At the MS1 level, ZrSnGeSiO<sub>8</sub> (Pm, #6) (remark: doubtful: it includes the strain energy of another functional's geometry) shows an energy of mixing from Sn2GeSiO8 and Zr2GeSiO8 in the P2/m structure of -0.353 meV/atom.